Simulation summary

* clean (11-20) surface of the 4H polytype of SiC, surface Si atom (bonded to 3 C, and to O of the adsorbate; 0.1 Å above the adsorbate-free surface's top heavy atom) beside reacted H2O (split into OH (on Si) and H (on C)), coverage = 0.93/nm2: r2SCAN ΔSCF on r2SCAN+rVV10 geometries (remark: other products may be lower) core-level Si 2p3/2 binding energy (from the vacuum level of the adsorbate-free surface, calibrated to one measured line) 105.34 eV, core-level Si 2p3/2 binding-energy shift (relative to the substrate's own line) -0.19 eV, initial-state part of the Si 2p3/2 shift (relative to the substrate's own line) -0.58 eV, final-state (screening) part of the Si 2p3/2 shift (relative to the substrate's own line) 0.39 eV
* bare Si(111), with adatoms and rest atoms (2×2), surface Si atom (bonded to 2 Si, and to 2 O of the adsorbate; 0.4 Å above the adsorbate-free surface's top heavy atom) beside reacted acetylacetone (enol) (split into C5H7O2 (on Si) and H (on Si)), coverage 0.65 per nm²: PBEsol ΔSCF on r2SCAN+rVV10 geometries (remark: the real surface's full reconstruction is left out; other products may be lower) core-level Si 2p3/2 binding energy (from the vacuum level of the adsorbate-free surface, calibrated to one measured line) 106.09 eV, core-level Si 2p3/2 binding-energy shift (relative to the substrate's own line) 1.87 eV
* (100)-oriented Si0.5Ge0.5 in the 2×1 dimer reconstruction with one chemisorbed H at every dimer atom, surface Si atom (bonded to H, Si and Ge, and to C of the adsorbate; 0.1 Å above the adsorbate-free surface's top heavy atom) beside reacted ZnMe2 (split into CH3Zn (on Ge) and CH3 (on Si)), coverage = 0.82/nm2: HSE06 ΔSCF on r2SCAN+rVV10 geometries (remark: its lab check passed, but had no case like this; one random arrangement of the alloy; other products may be lower) core-level Si 2p3/2 binding energy (from the vacuum level of the adsorbate-free surface, calibrated to one measured line) 104.41 eV, core-level Si 2p3/2 binding-energy shift (relative to the substrate's own line) 0.41 eV
* bare (-111) surface of monoclinic ZrO2, Si atom (bonded to 4 O, and to O of the surface) of intact adsorbed Si(OEt)4, coverage = 0.75/nm2: r2SCAN ΔSCF on r2SCAN+rVV10 geometries (remark: its lab check passed, but had no case like this) core-level Si 2p3/2 binding energy (from the vacuum level of the adsorbate-free surface, calibrated to one measured line) 108.03 eV
* clean β-Ga2O3(010) surface, Si atom (in H8NSi3; bonded to 3 H and N; Si-N 1.78 Å) of reacted trisilylamine (split into H8NSi3 (on Ga and O) and H (on Ga)), coverage = 0.73/nm2: PBEsol ΔSCF on r2SCAN+rVV10 geometries (remark: its lab check passed, but had no case like this; the surface is metastable, as it has a lower form; other products may be lower) core-level Si 2p3/2 binding energy (from the vacuum level of the adsorbate-free surface, calibrated to one measured line) 107.76 eV
* clean β-Si3N4(0001) surface, surface Si atom (bonded to 3 N, and to C of the adsorbate; 0.2 Å below the adsorbate-free surface's top heavy atom; Si-N 1.61 to 1.79 Å, Si-adsorbate C 1.95 Å) beside reacted hexafluorobutadiene (split into C2F3 (on N and Si), C2F2 (on N and Si) and F (on Si)), coverage = 0.67/nm2: HSE06 ΔSCF on r2SCAN+rVV10 geometries (remark: its lab check passed, but had no case like this; the surface is metastable, as it has a lower form; other products may be lower) core-level Si 2p3/2 binding energy (from the vacuum level of the adsorbate-free surface, calibrated to one measured line) 106.32 eV, core-level Si 2p3/2 binding-energy shift (relative to the substrate's own line) -0.50 eV
* α-cristobalite SiO2(101) with 4.9 Si-H groups per nm², surface Si atom (bonded to 3 O, and to O of the adsorbate; 0.1 Å below the adsorbate-free surface's top heavy atom; one of 2 alike) beside reacted O3 (split into OH (with H from the slab, on Si) and HO2 (with H from the slab, on Si)), coverage = 0.61/nm2: PBEsol ΔSCF on r2SCAN+rVV10 geometries (remark: its lab check passed, but had no case like this; other products may be lower) core-level Si 2p3/2 binding energy (from the vacuum level of the adsorbate-free surface, calibrated to one measured line) 108.05 eV, core-level Si 2p3/2 binding-energy shift (relative to the substrate's own line) -0.08 eV
* ZnO(10-10) (wurtzite, clean surface), Si atom (in C4H13N2Si; bonded to H and 2 N, and to O of the surface) of the adsorbed product of the step SiH(NMe2)3 → SiH(NMe2)2* + NMe2*, coverage = 0.75/nm2: r2SCAN ΔSCF on r2SCAN+rVV10 geometries (remark: its lab check passed, but had no case like this; the product may have lower forms) core-level Si 2p3/2 binding energy (from the vacuum level of the adsorbate-free surface, calibrated to one measured line) 107.21 eV